Compound; Case; Method; Remark; Result
gaseous AlF3(PMe3); name: trifluoro(trimethylphosphine)aluminium; PBE0-D3(BJ)//ωB97X-D3(BJ); "not checked against measurements; the ion is at best metastable"; anion vertical detachment energy (the anion is in loosely held pieces) 2.55 eV
gaseous RhCl2Br; name: bromodichlororhodium; B2GP-PLYP-D3(BJ)//ωB97X-D3(BJ); "not checked against measurements; a ground state's spin is unsure; not a one-electron transition, so may not be a spectrum's first strong band"; anion vertical detachment energy 4.58 eV
gaseous ZrI3; name: zirconium triiodide; r²SCAN-D4//ωB97X-D3(BJ); "not checked against measurements; a ground state's spin is unsure; probably a little low, as the bonds to iodine come out too short"; anion vertical detachment energy 1.85 eV
gaseous WF3; name: tungsten trifluoride; PBE0-D3(BJ)//ωB97X-D3(BJ); not checked against measurements; anion vertical detachment energy 1.19 eV
gaseous ZrH2Cl; name: chlorodihydridozirconium; PBE0-D3(BJ)//ωB97X-D3(BJ); "not checked against measurements; a ground state's spin is unsure"; anion vertical detachment energy 1.29 eV
gaseous SiI(NMe2)3; name: tris(dimethylamino)iodosilane; ωB97M-V//ωB97X-D3(BJ); "not checked against measurements; the ion is at best metastable"; anion vertical detachment energy 1.81 eV
gaseous Zr(SH)2; name: bis(sulfanyl)zirconium; CCSD(T)//ωB97X-D3(BJ); not checked against measurements; anion vertical detachment energy 1.63 eV
gaseous FCN; name: cyanogen fluoride; ωB97M-V//ωB97X-D3(BJ); not checked against measurements; anion vertical detachment energy 2.48 eV
gaseous W(PF3); name: (trifluorophosphine)tungsten; PBE0-D3(BJ)//ωB97X-D3(BJ); "not checked against measurements; a ground state's spin is unsure; lacks the spin-orbit correction"; anion vertical detachment energy 1.98 eV
gaseous BH2(OH2); name: aquadihydridoboron; CCSD(T)//ωB97X-D3(BJ); not checked against measurements; anion vertical detachment energy (the anion is in loosely held pieces) 2.70 eV
gaseous InH3(NHMe2); name: (dimethylamine)trihydridoindium; ωB97M-V//ωB97X-D3(BJ); "not checked against measurements; the ion is at best metastable"; anion vertical detachment energy (the anion is in loosely held pieces) 1.42 eV
gaseous RhCl3; name: rhodium trichloride; ωB97M-V//ωB97X-D3(BJ); "not checked against measurements; a ground state's spin is unsure; not a one-electron transition, so may not be a spectrum's first strong band"; anion vertical detachment energy 4.94 eV
gaseous RuF2(NH2); name: amidodifluororuthenium; ωB97M-V//ωB97X-D3(BJ); not checked against measurements; anion vertical detachment energy 2.21 eV
gaseous PdF2; name: palladium difluoride; r²SCAN-D4//ωB97X-D3(BJ); not checked against measurements; anion vertical detachment energy 3.48 eV
gaseous IrCp(OH2); name: aqua(cyclopentadienyl)iridium; B2GP-PLYP-D3(BJ)//ωB97X-D3(BJ); not checked against measurements; anion vertical detachment energy (the anion is in loosely held pieces) 1.62 eV
gaseous SeHBr; name: bromohydridoselenium; B2GP-PLYP-D3(BJ)//ωB97X-D3(BJ); "not checked against measurements; spin-contaminated"; anion vertical detachment energy 3.13 eV
gaseous MnO3Cl; name: chlorotrioxomanganese; PBE0-D3(BJ)//ωB97X-D3(BJ); not checked against measurements; anion vertical detachment energy 4.17 eV
gaseous OEt; name: ethoxyl radical; ωB97M-V//ωB97X-D3(BJ); not checked against measurements; anion vertical detachment energy 1.72 eV
gaseous SnMe3F; name: fluorotrimethyltin; r²SCAN-D4//ωB97X-D3(BJ); "not checked against measurements; the ion is at best metastable"; anion vertical detachment energy 1.52 eV
gaseous MnO(OH)2; name: dihydroxooxomanganese; CCSD(T)//ωB97X-D3(BJ); not checked against measurements; anion vertical detachment energy 3.24 eV
gaseous SeHMe; name: hydrido(methyl)selenium; CCSD(T)//ωB97X-D3(BJ); "not checked against measurements; not a one-electron transition, so may not be a spectrum's first strong band; the ion is at best metastable"; anion vertical detachment energy (the anion is in loosely held pieces) 2.04 eV
gaseous Ru(Me-amd); name: (N,N'-dimethylacetamidinato)ruthenium; B2GP-PLYP-D3(BJ)//ωB97X-D3(BJ); not checked against measurements; anion vertical detachment energy 0.56 eV
gaseous HfMeF; name: fluoro(methyl)hafnium; r²SCAN-D4//ωB97X-D3(BJ); not checked against measurements; anion vertical detachment energy 0.72 eV
gaseous Fe(CO)2(NO)2; name: dicarbonyldinitrosyliron; PBE0-D3(BJ)//ωB97X-D3(BJ); "not checked against measurements; not a one-electron transition, so may not be a spectrum's first strong band"; anion vertical detachment energy 2.55 eV
gaseous BCl2(NEt2); name: dichloro(diethylamino)borane; B2GP-PLYP-D3(BJ)//ωB97X-D3(BJ); "not checked against measurements; the ion is at best metastable"; anion vertical detachment energy 0.57 eV
gaseous OsO; name: osmium monoxide; ωB97M-V//ωB97X-D3(BJ); not checked against measurements; anion vertical detachment energy 2.12 eV
gaseous RuOF; name: fluorooxoruthenium; CCSD(T)//ωB97X-D3(BJ); "not checked against measurements; a ground state's spin is unsure; spin-contaminated"; anion vertical detachment energy 2.73 eV
gaseous IrCl(NH2); name: amidochloroiridium; PBE0-D3(BJ)//ωB97X-D3(BJ); not checked against measurements; anion vertical detachment energy 2.34 eV
gaseous In(allyl); name: (allyl)indium; PBE0-D3(BJ)//ωB97X-D3(BJ); not checked against measurements; anion vertical detachment energy 0.38 eV
gaseous GaO(OH); name: hydroxooxogallium; B2GP-PLYP-D3(BJ)//ωB97X-D3(BJ); "not checked against measurements; spin-contaminated"; anion vertical detachment energy 2.82 eV
gaseous CoCp(CO)(NH3); name: ammine(carbonyl)(cyclopentadienyl)cobalt; PBE0-D3(BJ)//ωB97X-D3(BJ); not checked against measurements; anion vertical detachment energy (the anion is in loosely held pieces) 1.50 eV
gaseous ZnEtI; name: ethyliodozinc; ωB97M-V//ωB97X-D3(BJ); "not checked against measurements; probably a little low, as the bonds to iodine come out too short"; anion vertical detachment energy 1.41 eV